Computed values

When the point defect Cl_Se (site 2 of 2) in a sheet of Mo₄S₅Se₂Te (1 out of 8) is calculated with r2SCAN+rVV10, the net magnetic moment of the simulation cell (spin only) is 1 μ_B and the largest local spin magnetic moment μ_spin is 0.634 μ_B. When the point defect Sc_Ge in GeSe₂ (I4̄2d) (1 out of 10) is calculated with revTPSS, the net magnetic moment of the simulation cell (spin only) is 0.909 μ_B and the largest local spin magnetic moment μ_spin is 0.058 μ_B.